Q: What does r²SCAN give for the (11-20) facet of PtTbP (P-6m2) (4.1 Å slab)?
A: The electron work function is 3.9 eV.

Q: What does HSE12s give for neutral antisite Cu on the Sc sublattice (12-fold site) in Cu2Sc2Si3 (P21/m) (28 atoms per supercell)?
A: The electronic density of states near the Fermi level (within about 0.4 eV) is 0.180 states/eV per atom.

Q: What does PET-OMat-S (machine-learned potential) give for the (100) facet of NiIr4 (I4/m) (14.9 Å slab)?
A: The surface energy σ is 3.1 J m-2.

Task: estimate the HSE result for neutral antisite Sb on the Al sublattice (site 7 of 7) in Al7As2Sb5 (P1) (42 atoms per supercell).
Answer: computed widest DOS gap near the Fermi level EF 0.419 eV, computed HOMO-LUMO energy gap ΔEHL 0.073 eV, total magnetic moment per cell 0.000 Bohr magnetons and largest on-site spin moment 0.000 Bohr magnetons

Q: What does r²SCAN give for the (001) facet of Pt2Ru (I4/mmm) (11.7 Å slab)?
A: The mean nearest-neighbour distance is 2.671 Å, the z_max − z_min of the slab's atomic positions is 9.543 Å and the closest atom–atom distance is 2.650 Å.

Task: estimate the GGA-PBEsol result for Cu3LaP2 (C2/m).
Answer: unit cell dimension a 14.64 Å, cell length b 3.888 Å, lattice constant c 7.353 Å, ρ_calc 6.902 g/cc, mean nearest-neighbour distance 2.410 Å and angle β between the conventional lattice vectors a and c 115.8 deg

Task: estimate the r²SCAN+D3(BJ) result for a sheet of Mo2Se3Te (Pm) (1 layer).
Answer: cleavage energy 0.4 J m-2

Task: estimate the r²SCAN result for Cu2Pb3SrO4F4 (Amm2).
Answer: electronic density of states near the Fermi level (within about 0.4 eV) 0.174 states/eV per atom and excess enthalpy over a mechanical mixture of I4/mmm Sr2CuO2F2 and I4/mmm Pb2CuO2F2 -2.871 meV/atom